[r²SCAN shifted to the HSE06 gap] K₂Tl₂PtO₆ (C2/m): calculated absorption onset relative to the band gap = 0.58 eV, energy at which direct absorption first reaches 10 per micrometre = 3.38 eV, direct optical absorption coefficient α at λ = 589 nm = 0.00 per μm, ideal solar conversion efficiency of a 0.5 micron thick PV cell without phonon-assisted absorption = 4.4 %